Computed values

When the gas-phase oxidative addition Ru(chd)(CO)2 + HF → RuH(chd)F(CO)2 (chd: 1,3-cyclohexadiene) is calculated with ωB97X-D3(BJ), the F-H distance (broken bond, in the product) is 2.92 Å, the F-H Mayer bond order (broken bond, in the product) is 0.00, the Ru-F distance (new bond in the product) is 1.96 Å, the Ru-F Mayer bond order (new bond in the product) is 0.59, the Ru-H distance (new bond in the product) is 1.54 Å and the Ru-H Mayer bond order (new bond in the product) is 0.93.